First-principles data

Al2Ti2GeO9 (C2/c, No. 15) / DD-RSH-CAM with spin-orbit coupling / calculated VBM–CBM gap: 5.72 eV
Zr8N7 (P4/mmm, No. 123) / DFT (r2SCAN) / calculated VBM–CBM gap: 0.00 eV
LiZnCr(PO4)2 (P3, No. 143) / r2SCAN+U / calculated VBM–CBM gap: 3.29 eV
YbGa2N2 (P63/mmc, No. 194) / hybrid DFT (HSE06) / calculated VBM–CBM gap: 0.85 eV
TiWRe2 (R-3m) / DFT (r2SCAN) / calculated VBM–CBM gap: 0.00 eV
LuCu2ScS4 (P3m1, No. 156) / DFT (r2SCAN) / calculated VBM–CBM gap: 1.24 eV
BeAlAsTe (P3m1) / DD-r2SCANH with spin-orbit coupling / calculated VBM–CBM gap: 2.57 eV
LiAlSi7As2 (P-3m1, No. 164) / DFT (r2SCAN) / calculated VBM–CBM gap: 0.00 eV
Cu2O3 (I-4m2) / hybrid DFT (HSE06) / calculated VBM–CBM gap: 0.23 eV
K2Na2BeP2 (R-3m, No. 166) / DFT (r2SCAN) / calculated VBM–CBM gap: 1.55 eV
ZnIn2NF5 (Pmn21, No. 31) / hybrid DFT (HSE06) / calculated VBM–CBM gap: 1.89 eV
ruthenium monophosphide (RuP) (P-1, No. 2) / hybrid DFT (HSE06) / calculated VBM–CBM gap: 0.00 eV
MgInBr3 (Pnma, No. 62) / hybrid DFT (HSE06) / calculated VBM–CBM gap: 2.45 eV
pyrite-type magnesium ditelluride / r2SCAN+rVV10 / calculated VBM–CBM gap: 1.32 eV
V2Os7C (P63/mmc, No. 194) / hybrid DFT (HSE06) / calculated VBM–CBM gap: 0.00 eV
calcium tellurite (CaTeO3) (P63mc, No. 186) / DD-r2SCANH with spin-orbit coupling / calculated VBM–CBM gap: 7.22 eV
ZnIrSbS2 (Pca21, No. 29) / hybrid DFT (HSE06) / calculated VBM–CBM gap: 2.26 eV
HgBeSe2 (I-42d, No. 122) / hybrid DFT (HSE06) / calculated VBM–CBM gap: 1.90 eV
Mg2ZnF6 (P42/mnm, No. 136) / DFT (r2SCAN) / calculated VBM–CBM gap: 6.27 eV
Rb2ZnAlAs2Br (I-4m2) / hybrid DFT (HSE06) / calculated VBM–CBM gap: 1.34 eV
Y4Bi3O6F9 (Pc, No. 7) / hybrid DFT (HSE06) / calculated VBM–CBM gap: 4.61 eV
bismuth oxysulphide (Bi2O2S) (Pnnm, No. 58) / DFT (r2SCAN) / calculated VBM–CBM gap: 1.23 eV
Ba9AgCd4Sb9 (Pmc21) / r2SCAN+rVV10 / calculated VBM–CBM gap: 0.28 eV
Rb2TaNbO6 (I4mm, No. 107) / DFT (r2SCAN) / calculated VBM–CBM gap: 2.24 eV